Simulation summary

HISS predicts that V_O–N complex near the a-SiO2/a-InGaZnO4 interface (6.3 Å into the a-InGaZnO4 from interface 2) (remark: one site in one model; shallow levels aren't counted; includes a wider rearrangement of the stack; a more oxidized form may be more stable; its depth differs with its charge) has a lowest-formation-energy charge state with the Fermi level at the valence band edge of amorphous InGaZnO4 of 5 e and a defect charge state with the Fermi level at the conduction band edge of amorphous InGaZnO4 of -1 e.

HISS gives Ge on Ga's site with added H near the interface of amorphous HfO2 on amorphous InGaZnO4 (2.9 Å into the amorphous InGaZnO4 from interface 1) (remark: one site in one model; shallow levels aren't counted; includes a wider rearrangement of the stack) a lowest-formation-energy charge state with the Fermi level at the valence band edge of amorphous InGaZnO4 of 2 e and a defect charge state with the Fermi level at the conduction band edge of amorphous InGaZnO4 of 0.00 e.